Compound; Symmetry; Case; Functional; Remark; Result; measured
CdSnO₃; C2/m; (001) biaxial strain, ε = -2%; DFT (r2SCAN); -; "a-axis length 12.03 Å; cell parameter along the b axis 3.199 Å; c-axis length 6.808 Å; crystal density 7.140 g/cc; mean nearest-neighbor separation 2.067 Å; minimum first-shell distance around Sn 1.984 Å"; unstrained CdSnO3 (perovskite type, Pnma): density = 7.615 g/cm³ (X-ray cell volume)
Fe₃CoNi₂; C2/m; +1% uniaxial deformation along [001]; DFT (PBE); -; "a-axis length 7.855 Å; cell parameter along the b axis 3.584 Å; c-axis length 5.054 Å; crystal density 8.385 g/cc; mean nearest-neighbor separation 2.500 Å; minimum first-shell distance around Ni 2.499 Å"; -
Sc₁₂MnCoTe₄; P6̄2m; at a pressure of 2 GPa; DFT (PBEsol); -; "a-axis length 7.569 Å; c-axis length 7.417 Å; crystal density 5.252 g/cc; mean nearest-neighbor separation 2.778 Å; minimum first-shell distance around Co 2.567 Å; longest Co bond length in the first coordination shell 2.567 Å"; -
CsErSe₄; P4/nbm; -0.8% uniaxial deformation along [001]; DFT (PBEsol); not the ground state; "a-axis length 6.143 Å; c-axis length 8.917 Å; crystal density 6.081 g/cc; mean nearest-neighbor separation 2.695 Å; minimum first-shell distance around Er 2.937 Å; longest Er bond length in the first coordination shell 2.937 Å"; -
PtPdNi₂Ge₄; Pm; -; DFT (PBEsol); -; "a-axis length 5.519 Å; cell parameter along the b axis 3.566 Å; c-axis length 5.962 Å; crystal density 10.04 g/cc; mean nearest-neighbor separation 2.412 Å; angle β between the conventional lattice vectors a and c 90.02 deg"; -
WMoN; Imma; -; DFT (PBEsol); -; "a-axis length 4.176 Å; cell parameter along the b axis 4.212 Å; c-axis length 8.145 Å; crystal density 13.62 g/cc; mean nearest-neighbor separation 2.102 Å; minimum first-shell distance around W 2.098 Å"; -
HfTi2C3; C2/m; +1% uniaxial strain along [100]; DFT (PBE); -; "a-axis length 10.53 Å; cell parameter along the b axis 3.147 Å; c-axis length 8.910 Å; crystal density 7.728 g/cc; mean nearest-neighbor separation 2.191 Å; minimum first-shell distance around Ti 2.150 Å"; -
Pt₂Ge; P6₃/mmc; at a pressure of 6 GPa; DFT (PBEsol); -; "a-axis length 4.199 Å; c-axis length 5.804 Å; crystal density 17.34 g/cc; mean nearest-neighbor separation 2.558 Å; minimum first-shell distance around Ge 2.425 Å; longest Ge bond length in the first coordination shell 2.425 Å"; -
HfV₃Si₈; Amm2; -1.5% uniaxial deformation along [001]; DFT (PBEsol); -; "a-axis length 7.199 Å; cell parameter along the b axis 3.469 Å; c-axis length 12.92 Å; crystal density 5.722 g/cc; mean nearest-neighbor separation 2.461 Å; minimum first-shell distance around Hf 2.628 Å"; -
Mo₃InTe₃; P6₃/m; (112̄0) biaxial strain, ε = +0.5%; DFT (PBEsol); -; "a-axis length 9.345 Å; c-axis length 4.586 Å; crystal density 7.559 g/cc; mean nearest-neighbor separation 2.824 Å; minimum first-shell distance around Te 2.794 Å; longest Te bond length in the first coordination shell 2.862 Å"; unstrained Mo3InTe3 (P63/m): a = 9.38, c = 4.58 Å
CaSnZnO₃; P4mm; -; rev-vdW-DF2; -; "a-axis length 3.941 Å; c-axis length 12.06 Å; crystal density 4.827 g/cc; mean nearest-neighbor separation 2.133 Å"; -
ordered In₀.₄Ga₀.₄Al₀.₂N; R3m; +2% uniaxial deformation along [112̄0]; DFT (LDA); -; "a-axis length 3.058 Å; c-axis length 37.69 Å; crystal density 7.509 g/cc; mean nearest-neighbor separation 2.121 Å; minimum first-shell distance around Ga 2.074 Å; longest Ga bond length in the first coordination shell 2.182 Å"; -